[r²SCAN] BeLiP2Sc (#156): incompressibility = 88 GPa
[r²SCAN+rVV10] At4CsRb2Tl (#166): incompressibility = 13 GPa
[r²SCAN+U+rVV10] CrF8Ru (#2): incompressibility = 30 GPa
[r²SCAN+rVV10] Mg4Co6PdAs6 (Im-3m): incompressibility = 124 GPa
[r²SCAN] C15 CeOs2: incompressibility = 220 GPa
[r²SCAN] ZnGaAlAs2S (P3m1): incompressibility = 74 GPa
[r²SCAN] argentic fluoride (#64): incompressibility = 53 GPa
[r²SCAN] Gd2O6U (#164): incompressibility = 174 GPa
[r²SCAN+rVV10] BLaN2 (#167): incompressibility = 148 GPa
[GGA-PBEsol] C4Co3FeLu4 (#115): incompressibility = 158 GPa
[r²SCAN] CuPt-ordered InGaP2 (R3m): incompressibility = 75 GPa
[r²SCAN+rVV10] C2CuF12Fe2HfO4 (#15): incompressibility = 57 GPa